CsBaHgSb (space group No. 216) by HSE06 -> calculated band gap 1.16 eV